Calculated properties

At the DFT (r2SCAN) level, the (100) facet of AgSn<sub>5</sub>Sb<sub>4</sub> (silver tin antimonide) (I4/mmm, tetragonal) (9.0 Å thick layer) shows a density of states N(E) averaged over approximately E<sub>F</sub> ± 0.2 eV of 0.528 states/eV per atom.

According to DFT (r2SCAN), an intermetallic Co<sub>2</sub>PdNi<sub>5</sub>(11-20) slab (R3m, rhombohedral) (6.3 Å thick layer) has a density of states N(E) averaged over approximately E<sub>F</sub> ± 0.2 eV of 1.067 states/eV per atom, a spin polarization ratio near the Fermi energy of -72.64 % and a max. atomic spin moment m<sub>s</sub> of 2.142 μB.